Computed values

Mo3Si in Pm-3n, Al on Si's site
functional: r²SCAN
QTAIM atomic charge q(Al): 1.38 e
local magnetic moment on Al: 0 μB
relaxation volume ΔV_rel: 2.2 Å3
minimum Al-Mo distance: 2.75 angstrom

OH-terminated α-cristobalite SiO₂(101) bearing 4.9 single Si–OH groups per square nanometer, Al atom (bonded to 2 C and Cl, and to O of the surface) of intact adsorbed AlEt2Cl, coverage = 0.61/nm2
functional: r2SCAN on r2SCAN+rVV10 geometries
Bader charge on Al in the ground state: 2.31 e
q_Bader(Al) with the core hole (hole charge included): 2.40 e
change in adsorbate Bader electron population from the ground state to the core-hole state (overestimates electron transfer): 0.13

bare Al(111), surface Al atom (bonded to 8 Al, and to Co of the adsorbate; 0.1 Å below the adsorbate-free surface's top heavy atom; one of 2 alike) beside the adsorbed product of the step CoCp2 → Co(C5H5)* + C5H5*, coverage 0.91 per nm²
functional: r2SCAN on r2SCAN+rVV10 geometries
remark: the product may have lower forms
Bader charge on Al in the ground state: 0.56 e
q_Bader(Al) with the core hole (hole charge included): -1.39 e

Ni2Si in Pnma, added Al atom, having taken the site of one Si, which it pushed off
functional: r²SCAN
QTAIM atomic charge q(Al): 2.10 e
local magnetic moment on Al: 0 μB
relaxation volume ΔV_rel: 19.9 Å3
minimum Al-Ni distance: 2.34 angstrom
minimum Al-Si distance: 2.61 angstrom